Computed values

FePd3Cu (space group Cmcm), (100) surface, 7.8 Å film by LDA => computed band gap E_g 0.00 eV